| Crystal | Symmetry | Method | Result |
|---|---|---|---|
| tetragonal InZr₆Sc | P4/mmm | DFT-r2SCAN | ε2^inter(0.5 eV) 84; ε2^inter(0.75 eV) 63; ε2^inter(1 eV) 45; ε2^inter(1.25 eV) 41; ε2^inter(1.5 eV) 35; ε2^inter(2 eV) 22 |
| tetragonal AgY₂Sb₄ | P4̄m2 | r2SCAN+rVV10 | ε2^inter(3 eV) 15; ε2^inter(5 eV) 7.8 |
| monoclinic As₃Se₄ | C2/m | r2SCAN+rVV10 | ε2^inter(3 eV) 28; ε2^inter(5 eV) 2.7 |
| tetragonal GaNiNb₄ | P4/mcc | DFT-r2SCAN | ε2^inter(3 eV) 19; ε2^inter(5 eV) 10 |
| monoclinic GaAu₁₁Ba | C2/m | DFT-r2SCAN | ε2^inter(3 eV) 8.9; ε2^inter(5 eV) 5.2 |
| orthorhombic Bi₂Co₂Hf₇ | Imm2 | DFT-r2SCAN | ε2^inter(0.5 eV) 42; ε2^inter(0.75 eV) 31; ε2^inter(1 eV) 31; ε2^inter(1.25 eV) 23; ε2^inter(1.5 eV) 21; ε2^inter(2 eV) 17 |
| NbP2 | C2/m | DFT-r2SCAN | ε2^inter(0.5 eV) 16; ε2^inter(0.75 eV) 15; ε2^inter(1 eV) 14; ε2^inter(1.25 eV) 13; ε2^inter(1.5 eV) 13; ε2^inter(2 eV) 17 |
| orthorhombic ZnBaSi | Pmmm | DFT-r2SCAN | ε2^inter(0.5 eV) 30; ε2^inter(0.75 eV) 24; ε2^inter(1 eV) 17; ε2^inter(1.25 eV) 15; ε2^inter(1.5 eV) 15; ε2^inter(2 eV) 8.9 |
| Tl5PaS6 | C2/m | r2SCAN+rVV10 | ε2^inter(3 eV) 9.1; ε2^inter(5 eV) 11 |
| orthorhombic CoNb₃B₇ | Cmcm | DFT-r2SCAN | ε2^inter(3 eV) 14; ε2^inter(5 eV) 10 |
| monoclinic Zn₉Ni₃Zr | C2/m | DFT-r2SCAN | ε2^inter(0.5 eV) 130; ε2^inter(0.75 eV) 82; ε2^inter(1 eV) 44; ε2^inter(1.25 eV) 26; ε2^inter(1.5 eV) 22; ε2^inter(2 eV) 16 |
| triclinic Ga₂ZnAg₂Mg₄ | P1̄ | DFT-r2SCAN | ε2^inter(0.5 eV) 102; ε2^inter(0.75 eV) 76; ε2^inter(1 eV) 58; ε2^inter(1.25 eV) 49; ε2^inter(1.5 eV) 42; ε2^inter(2 eV) 30 |
| CePrN2 | R-3m | DFT-r2SCAN | ε2^inter(0.5 eV) 42; ε2^inter(0.75 eV) 9.9; ε2^inter(1 eV) 4.6; ε2^inter(1.25 eV) 4.7; ε2^inter(1.5 eV) 4.9; ε2^inter(2 eV) 8.4 |
| CuPdSe | C2/m | DFT-r2SCAN | ε2^inter(0.5 eV) 75; ε2^inter(0.75 eV) 44; ε2^inter(1 eV) 21; ε2^inter(1.25 eV) 13; ε2^inter(1.5 eV) 15; ε2^inter(2 eV) 13 |
| tetragonal Mn₂LaBaSe₅ | P4/mmm | r2SCAN+rVV10 | ε2^inter(0.5 eV) 0.16; ε2^inter(0.75 eV) 0.80; ε2^inter(1 eV) 0.71; ε2^inter(1.25 eV) 0.65; ε2^inter(1.5 eV) 1.0; ε2^inter(2 eV) 2.2 |
| orthorhombic PdCaSb₂ | Cmcm | r2SCAN+rVV10 | ε2^inter(0.5 eV) 61; ε2^inter(0.75 eV) 25; ε2^inter(1 eV) 16; ε2^inter(1.25 eV) 15; ε2^inter(1.5 eV) 12; ε2^inter(2 eV) 11 |